Calculations on Co(H2PO2)Cl·H2O [Pbca] with r²SCAN+rVV10 yield a rigidity modulus of 11 GPa and a tensile modulus of 29 GPa.